{"compound": "anatase-type TiO2 doped with 1 Ti-site Y and 1 O-site Cl per 16 formula units", "system": "lowest-energy configuration found, zero stress, space group Pm, axes of the ideal anatase cell with a ≤ b", "method": "r2SCAN+rVV10", "remark": "not checked against measurements; includes local shifts around the defects", "mean Ti polar displacement along the a axis [Å]": 0.035, "average Ti polar off-centering along b [Å]": 0.000, "average polar displacement of Ti along c [Å]": 0.003}
{"compound": "Sc-substituted rutile TiO2 (8-f.u. supercell, 2 Sc_Ti, 1 oxygen vacancy)", "system": "(101) epilayer commensurately strained on IrO2, most stable atomic arrangement identified, sp. gr. P1, crystallographic axes of ideal rutile", "method": "r2SCAN+rVV10", "remark": "not checked against measurements; undoped rutile TiO2 comes out much too soft; includes local shifts around the defects", "mean Ti polar displacement along the a axis [Å]": 0.049, "average Ti polar off-centering along b [Å]": 0.047, "average polar displacement of Ti along c [Å]": 0.001, "formal-charge ionic polarization [μC/cm²]": 7.0}
{"compound": "perovskite SrTiO3 with 1 Al for Ti and 1 Nb for Ti in 8 formula units", "system": "lowest arrangement found, stress-free, space group Pm, pseudocubic axes a ≤ b ≤ c", "method": "DFT (PBEsol)", "remark": "not checked against measurements; omits the quantum motion that keeps real SrTiO3 non-polar; includes local shifts around the defects", "mean Ti polar displacement along the a axis [Å]": 0.035, "average Ti polar off-centering along b [Å]": 0.032, "average polar displacement of Ti along c [Å]": 0.000}
{"compound": "Al-substituted rutile TiO2 (8-f.u. supercell, 2 Al_Ti, 1 oxygen vacancy)", "system": "film orientation: (110), biaxial strain: +2%, space group: Cm, configuration: lowest in energy found, axes: ideal rutile cell with a ≤ b", "method": "DFT (LDA)", "remark": "not checked against measurements; undoped rutile TiO2 comes out much too soft; includes local shifts around the defects", "mean Ti polar displacement along the a axis [Å]": 0.017, "average Ti polar off-centering along b [Å]": 0.017, "average polar displacement of Ti along c [Å]": 0.093}
{"compound": "Sc-substituted rutile TiO2 (8-f.u. supercell, 2 Sc_Ti, 1 oxygen vacancy)", "system": "lowest-energy atomic arrangement found, Imm2 after optimization at zero stress, referred to ideal rutile axes a ≤ b", "method": "DFT (PBEsol)", "remark": "not checked against measurements; undoped rutile TiO2 comes out much too soft; includes local shifts around the defects", "mean Ti polar displacement along the a axis [Å]": 0.057, "average Ti polar off-centering along b [Å]": 0.057, "average polar displacement of Ti along c [Å]": 0.000, "formal-charge ionic polarization [μC/cm²]": 8.0}
{"compound": "rutile TiO2 codoped with 2 Ta_Ti and 2 N_O per 8 f.u.", "system": "minimum-energy configuration among those examined, no residual stress, sp. gr. P1, rutile parent-cell axes (a ≤ b)", "method": "DFT (LDA)", "remark": "not checked against measurements; undoped rutile TiO2 comes out much too soft; includes local shifts around the defects", "mean Ti polar displacement along the a axis [Å]": 0.026, "average Ti polar off-centering along b [Å]": 0.014, "average polar displacement of Ti along c [Å]": 0.044, "formal-charge ionic polarization [μC/cm²]": 8.0}
{"compound": "rutile TiO2 with 2 Al for Ti and 1 O vacancy in 16 formula units", "system": "lowest arrangement found, (101) film clamped to the lattice of RuO2, space group P1, the ideal rutile cell's axes", "method": "DFT (PBEsol)", "remark": "not checked against measurements; the rutile cell can't hold a distortion that may lower it; for one orientation of the dopants; undoped rutile TiO2 comes out much too soft; includes local shifts around the defects", "mean Ti polar displacement along the a axis [Å]": 0.034, "average Ti polar off-centering along b [Å]": 0.032, "average polar displacement of Ti along c [Å]": 0.015}
{"compound": "SrTiO3 perovskite", "system": "(111) film clamped to the lattice of SrMoO3, space group P1, pseudocubic axes a ≤ b ≤ c", "method": "DFT (LDA)", "remark": "not checked against measurements; functionals give different space groups; omits the quantum motion that keeps real SrTiO3 non-polar", "mean Ti polar displacement along the a axis [Å]": 0.055, "average Ti polar off-centering along b [Å]": 0.035, "average polar displacement of Ti along c [Å]": 0.051}